Within PBEsol, BaSn2Te3 [P-3m1] is found to have a volume of 34.7 Å³/atom.
Within HSE06, GST124 (GeSb2Te4) [Pbam] (remark: doubtful: it includes the strain energy of another functional's geometry) is found to have a formation energy of -0.04 eV/atom. Measurements on GeSb2Te4 (phase not stated) find a formation enthalpy of -92 kJ/mol.
Bismuth-site lead (4-fold site) in Ba2Pd4SbBi3 [C222] (substitution level 1/9) was studied in HSE06, where its density of states within about 0.4 eV of the Fermi level equals 0.434 states/eV per atom.
The (010) surface plane of CdHg2S2Se [Cmc2_1] (film thickness 7.3 Å) was studied in PBEsol+D3(BJ), where its electron affinity equals 4.28 eV.
Within rev-vdW-DF2, As2OS2 [C2/m] is found to have a volume of 19.0 Å³/atom.
A sheet of Bi2S2Te [R3m] (2 layers) was studied in HSE06+D3, where its mean distance to the nearest neighbour equals 2.882 Å, its height between the outermost atoms equals 16.65 Å and its mean spacing of the layers equals 9.873 Å.
Y4PtAl3 [Pmm2] was studied in r2SCAN, where its lattice constant a equals 3.892 Å, its lattice constant b equals 4.400 Å and its lattice constant c equals 11.30 Å.
A neutral I vacancy (4-fold site) in KYIn2I6 [R3] (30-atom cell) was studied in HSE06, where its computed widest gap near the Fermi level equals 1.915 eV, its computed gap between filled and empty levels equals 1.273 eV, its net spin moment of the cell equals 1 μB and its largest spin moment on one atom equals 0.301 μB.
Within MS-B86bl, a neutral missing iron atom in SrFe2PAs [I4mm] (25-site supercell, all Δμ = 0 relative to the elemental phases) (remark: doubtful: it includes the strain energy of another functional's geometry) is found to have a formation energy of 0.88 eV.
A neutral missing sulfur atom (site 3 of 4) in Zn8S4Se3Te [P3m1] (48-site supercell, all Δμ = 0 relative to the elemental phases) was studied in HSE06, where its formation energy equals 3.96 eV.
Within r2SCAN, a neutral silicon-on-tantalum antisite defect in TaSiTe [P4/nmm] (24-atom supercell) is found to have a density of states within about 0.4 eV of the Fermi level of 0.380 states/eV per atom.
Within BLYP, the (101) surface plane of PtAl4Ge [P4/mmm] (film thickness 10.3 Å) is found to have a density of states within about 0.2 eV of the Fermi level of 0.197 states/eV per atom.
A neutral Sn vacancy in Rb4Zn2PbSn [Amm2] (32-atom cell, from the pure elements) was studied in r2SCAN+rVV10, where its formation energy equals 2.20 eV.
Within r2SCAN, the (001) surface plane of Pd3AuZn [C2/c] (film thickness 9.0 Å) is found to have a surface energy of 1.25 J/m2.
Ti4Ru [R-3m] was studied in PBEsol, where its formation energy equals -0.33 eV/atom.
As substituting for S (2-fold site) in SrB2S4 [R-3] (1 in 24) was studied in r2SCAN, where its net spin moment of the cell equals 1.002 μB and its largest spin moment on one atom equals 0.315 μB.
Within HISS, LaW8C9 [R3m] (widely separated impurity pair) (remark: doubtful: it includes the strain energy of another functional's geometry) is found to have an interaction energy of the pair (negative for attraction) of -1.333 eV.
The (0001) surface plane of IrPt3Sb8 [R-3] (film thickness 11.2 Å) was studied in r2SCAN, where its work function equals 4.59 eV.
Within AM05, ZnSnBiSb [Cc] is found to have a formation energy of 0.13 eV/atom.
A neutral missing fluorine atom in YBiO2F2 [P-4m2] (24-site supercell, all Δμ = 0 relative to the elemental phases) was studied in PBEsol, where its formation energy equals 5.12 eV.
Within AM05, Cd substituting for Sc (14-fold site) in Mg4Sc3Ag [P4/mmm] (1 in 12) is found to have a density of states within about 0.4 eV of the Fermi level of 0.817 states/eV per atom.
Within vdW-DF-cx, lead(II) oxide (PbO) [P6_3mc] (remark: doubtful: it includes the strain energy of another functional's geometry) is found to have a formation energy of -1.07 eV/atom. Experiment gives PbO (litharge, P4/nmm) a formation enthalpy of -219 kJ/mol, or -1.135 eV/atom (298 K).
A neutral platinum-on-rhodium antisite defect in ScRh2PtB [P4/mmm] (30-site supercell, all Δμ = 0 relative to the elemental phases) was studied in HSE06 (remark: doubtful: it includes the strain energy of another functional's geometry), where its formation energy equals 0.58 eV.
Within LDA, Hf2Ge [I4/mcm] is found to have a density of states within about 0.4 eV of the Fermi level of 0.459 states/eV per atom.
Within HSE06, scandium-site indium (site 1 of 2) in Y3ScO6 [R-3] (substitution level 1/4) is found to have a computed widest gap near the Fermi level of 5.948 eV and a computed gap between filled and empty levels of 5.948 eV.
Within r2SCAN+D3(BJ), W2S2SeTe [Cm] is found to have a computed band gap of 0.90 eV.
Within PBEsol, gold-site palladium (site 1 of 5) in Au5In9Sn [Cm] (substitution level 1/15) is found to have a lattice constant a of 8.040 Å, a lattice constant b of 4.636 Å, a lattice constant c of 18.96 Å, a mean distance from the doped site to its 8 nearest neighbours of 2.767 Å and a change in volume per atom of -0.536 %.
Ti3Ni4Si4 [Immm] was studied in PET-OMat-S (machine-learned potential), where its shear modulus (Hill average) equals 90.91 GPa, its Young's modulus (Hill average) equals 230.3 GPa, its Poisson's ratio (Hill average) equals 0.267, its longitudinal speed of sound in a polycrystal equals 7.090 km/s, its transverse speed of sound in a polycrystal equals 3.997 km/s and its elastic Debye temperature equals 562.7 K.
Within optB88-vdW, Zr2Rh2In [P4/mbm] (remark: doubtful: it includes the strain energy of another functional's geometry) is found to have a formation energy of -0.73 eV/atom.
Within WC, Au3Cu [P6_3/mmc] is found to have a density of states within about 0.2 eV of the Fermi level of 0.317 states/eV per atom.
Within HSE06, the (010) surface plane of RhPd5 [Cmmm] (film thickness 5.8 Å) is found to have a density of states within about 0.2 eV of the Fermi level of 0.943 states/eV per atom.
Within PBEsol, the (11-20) surface of La2PdAgGe2 [P-6m2] (6.6 Å film) is found to have a density of states within about 0.2 eV of the Fermi level of 0.850 states/eV per atom.